DFT results

Task: estimate the LDA result for a (0 1 0) slab of BiScCa2O6 [P21/c] (11.5 Å film) (remark: doubtful: it includes the strain energy of another functional's geometry).
Answer: surface energy 1.41 J/m2

Task: estimate the LDA result for a (0 1 0) slab of BiLaO2Se [P21/m] (8.1 Å film) (remark: doubtful: it includes the strain energy of another functional's geometry).
Answer: surface energy 0.70 J/m2

Q: What does HLE17 give for Cd2Mg2AsSe2I [P1]?
A: The mean electron mass is 0.20 m_e.

Task: estimate the r2SCAN result for a Pb-for-Ir substitution in Ir2S3 [Pbcn] (1 in 16).
Answer: calculated widest gap near the Fermi level 0.686 eV and calculated gap between filled and empty levels 0.000 eV

Task: estimate the PBEsol result for a (1 0 0) slab of Cd5Se2Te3 [Imm2] (4.5 Å film).
Answer: electron affinity 3.56 eV

Task: estimate the BEEF-vdW result for a neutral native N interstitial in In2Ti2N [R-3m] (35-atom cell).
Answer: density of states within about 0.4 eV of the Fermi level 0.507 states/eV per atom

Task: estimate the HSEsol result for a (0 1 0) slab of CrSrBaO4 [P21/m] (11.5 Å film).
Answer: net moment 0.29 μB/atom

Q: What does HSEsol give for a sheet of SbGaTe3 [P21/m] (2 layers)?
A: The ionization energy is 5.05 eV.

Task: estimate the HSE06 result for a neutral H interstitial in InLi2RbCl6 [R-3] (30-atom cell, from the pure elements).
Answer: defect formation energy 1.90 eV

Task: estimate the r2SCAN result for a Ge-for-Si substitution (9-fold site) in Rh6MgSi4 [P-6m2] (1 in 12).
Answer: density of states within about 0.4 eV of the Fermi level 0.367 states/eV per atom

Q: What does r2SCAN+D4 give for a B-for-Al substitution (next to 2 As and 2 Sb) in Al4GaAs4Sb [F222] (1 in 12)?
A: The calculated widest gap near the Fermi level is 1.120 eV and the calculated gap between filled and empty levels is 1.120 eV.

Q: What does r2SCAN give for a (0 0 1) slab of TiLaO3 [C2/m] (5.8 Å film)?
A: The mean distance to the nearest neighbour is 1.939 Å, the distance between the film's outermost nuclei is 4.031 Å and the shortest distance between two atoms is 1.773 Å.